We ran r2SCAN on V_OH defect (one H inside an O vacancy) in amorphous InGaZnO4 (+1 charge state, H–Zn and H–In bond lengths 1.74 and 1.83 Å, shortest H···O distance 2.73 Å) (remark: a learned potential made the glass; this method's wavenumbers just missed their lab check) and found that its highest-frequency H vibrational mode (harmonic) is 1561 cm⁻¹ and its QTAIM charge of H is -0.47 e.